Computed values

When a neutral Ca-on-Sc antisite in CaScPt2Al [I-4m2] (45-atom cell) is calculated with PBEsol, the density of states N(E) averaged over approximately EF ± 0.4 eV is 0.547 states/eV per atom.
When a neutral vacant C site in dizirconium carbide (Zr2C) [P-3m1] (calculated in a cell of 27 atoms) is calculated with TM, the density of states N(E) averaged over approximately EF ± 0.4 eV is 0.865 states/eV per atom.
We ran MS-B86bl on a neutral vacant Ga site in Sc3ZnGa2 [P4/mmm] (calculated in a cell of 24 atoms) and found that its density of states N(E) averaged over approximately EF ± 0.4 eV is 0.649 states/eV per atom.
We ran HSE06 on a neutral Mo-on-Co antisite in Mo2CoNi [I4/mmm] (32-atom cell) and found that its density of states N(E) averaged over approximately EF ± 0.4 eV is 0.518 states/eV per atom, its spin polarisation near the Fermi level is 10.94 % and its largest atomic spin magnetic moment is 1.824 Bohr magnetons.
When S-site Br in lautite (CuAsS) (1 of 8 replaced) is calculated with HSE06, the density of states N(E) averaged over approximately EF ± 0.4 eV is 0.112 states/eV per atom.
We ran r2SCAN+SOC on Mo3RuC2N2 [P-3m1] and found that its density of states N(E) averaged over approximately EF ± 0.4 eV is 0.537 states/eV per atom.
We ran r2SCAN+D3(BJ) on a neutral vacant Nb site (site 2 of 2) in TiNb [I4/mmm] (calculated in a cell of 32 atoms) and found that its density of states N(E) averaged over approximately EF ± 0.4 eV is 1.449 states/eV per atom.
We ran r2SCAN on Hf2Cu2Ga [P4/mbm] and found that its density of states N(E) averaged over approximately EF ± 0.4 eV is 0.540 states/eV per atom.
When a neutral O self-interstitial in Ba2TiRuO6 [I4/mmm] (calculated in a cell of 30 atoms) is calculated with rev-vdW-DF2, the density of states N(E) averaged over approximately EF ± 0.4 eV is 0.296 states/eV per atom, the spin polarisation near the Fermi level is -42.60 %, the total spin magnetic moment of the cell is 6.108 Bohr magnetons and the largest atomic spin magnetic moment is 1.457 Bohr magnetons.
When neutral interstitial H in InGa3AsSb3 [R3m] (calculated in a cell of 32 atoms) is calculated with r2SCAN, the density of states N(E) averaged over approximately EF ± 0.4 eV is 0.112 states/eV per atom.
When Zr-site Cr in rock-salt zirconium mononitride (12.5% Cr doping) is calculated with PBEsol, the density of states N(E) averaged over approximately EF ± 0.4 eV is 0.421 states/eV per atom, the spin polarisation near the Fermi level is 0.98 %, the total spin magnetic moment of the cell is 1.16 Bohr magnetons and the largest atomic spin magnetic moment is 1.537 Bohr magnetons.
When Al-site Pb (5-fold site) in LaPdAgAl2 [Cmme] (1 of 12 replaced) is calculated with PBEsol, the density of states N(E) averaged over approximately EF ± 0.4 eV is 0.642 states/eV per atom.
We ran HSE06 on Hg substituting for Au in Au3Cu [Pm-3m] (16.7% Hg) and found that its density of states N(E) averaged over approximately EF ± 0.4 eV is 0.245 states/eV per atom.
We ran r2SCAN on NbSn2S6 [C2/m] and found that its density of states N(E) averaged over approximately EF ± 0.4 eV is 0.264 states/eV per atom.
When Ni substituting for Au (next to 6 Ga and 3 Sc) in ScAuGa [P31m] (1 in 9) is calculated with LDA, the density of states N(E) averaged over approximately EF ± 0.4 eV is 0.376 states/eV per atom.
When a neutral Ar interstitial in Ti8PdSi2Sb4 [C2] (30-atom cell) is calculated with PBEsol (remark: doubtful: it relaxed to a cell whose proportions differ from the given one's by over 8%), the density of states N(E) averaged over approximately EF ± 0.4 eV is 0.818 states/eV per atom.
We ran r2SCAN on Ta4CrCo7 [Cm] (close pair) (remark: doubtful: the cells may be in different spin or electronic states, so their differences needn't come from the stated change) and found that its density of states N(E) averaged over approximately EF ± 0.4 eV is 1.224 states/eV per atom.
When a neutral vacant Nb site in ScNbSi [P4/nmm] (calculated in a cell of 24 atoms) is calculated with LDA (remark: doubtful: the average over energy may be far from the value at the Fermi level itself, and can even change the other way), the density of states N(E) averaged over approximately EF ± 0.4 eV is 0.829 states/eV per atom.
We ran r2SCAN+SOC on Al-site Pb in WAl12 [Im-3] (1 of 24 replaced) and found that its density of states N(E) averaged over approximately EF ± 0.4 eV is 0.300 states/eV per atom.
When TiTaO4 [P2/c] is calculated with r2SCAN+SOC, the density of states N(E) averaged over approximately EF ± 0.4 eV is 0.285 states/eV per atom, the largest atomic spin magnetic moment is 0.812 Bohr magnetons and the largest single-atom μ_orb (magnitude) is 0.018 Bohr magnetons.
When NbRh [P4/mmm] is calculated with r2SCAN, the density of states N(E) averaged over approximately EF ± 0.4 eV is 0.815 states/eV per atom.
We ran LDA on Ba5Ga2Bi5 [C2/m] and found that its density of states N(E) averaged over approximately EF ± 0.4 eV is 0.423 states/eV per atom.
We ran r2SCAN on FeCo2Pt3Ni2 [P4mm] and found that its density of states N(E) averaged over approximately EF ± 0.4 eV is 0.811 states/eV per atom, its spin polarisation near the Fermi level is -62.48 % and its largest atomic spin magnetic moment is 3.062 Bohr magnetons.
We ran r2SCAN on CrPt2Ni [P4/mmm] and found that its density of states N(E) averaged over approximately EF ± 0.4 eV is 0.939 states/eV per atom, its spin polarisation near the Fermi level is 23.59 % and its largest atomic spin magnetic moment is 3.067 Bohr magnetons.
We ran HSE06 on Ti2IrAl3 [P6_3/mmc] and found that its density of states N(E) averaged over approximately EF ± 0.4 eV is 0.397 states/eV per atom, its spin polarisation near the Fermi level is 24.56 % and its largest atomic spin magnetic moment is 1.095 Bohr magnetons.
When BaCaPd10 [Pmmm] is calculated with revTPSS, the density of states N(E) averaged over approximately EF ± 0.4 eV is 0.867 states/eV per atom.
When CsCl-type CoSi [Pm-3m] is calculated with HSE06, the density of states N(E) averaged over approximately EF ± 0.4 eV is 0.103 states/eV per atom, the spin polarisation near the Fermi level is 45.61 % and the largest atomic spin magnetic moment is 1.078 Bohr magnetons.
When Nb-site Sc (site 2 of 2) in niobium diselenide (NbSe2) [P6_3/mmc] (1 of 12 replaced) is calculated with HSE06+D3(BJ), the density of states N(E) averaged over approximately EF ± 0.4 eV is 0.486 states/eV per atom.
When SrAu4Zn6 [P-6m2] is calculated with r2SCAN, the density of states N(E) averaged over approximately EF ± 0.4 eV is 0.350 states/eV per atom.
We ran PBEsol on a neutral Cu-on-Ge antisite in CaYCu2Ge2 [P-3m1] (24-atom cell) and found that its density of states N(E) averaged over approximately EF ± 0.4 eV is 0.477 states/eV per atom.
We ran OFR2 on O-site P (site 1 of 11) in Magnéli phase Ti6O11 (1 of 22 replaced) and found that its density of states N(E) averaged over approximately EF ± 0.4 eV is 0.431 states/eV per atom, its spin polarisation near the Fermi level is 30.36 %, its total spin magnetic moment of the cell is 2.702 Bohr magnetons and its largest atomic spin magnetic moment is 0.534 Bohr magnetons.
We ran LDA on Ti3Ir4In [P4/mmm] and found that its density of states N(E) averaged over approximately EF ± 0.4 eV is 0.681 states/eV per atom.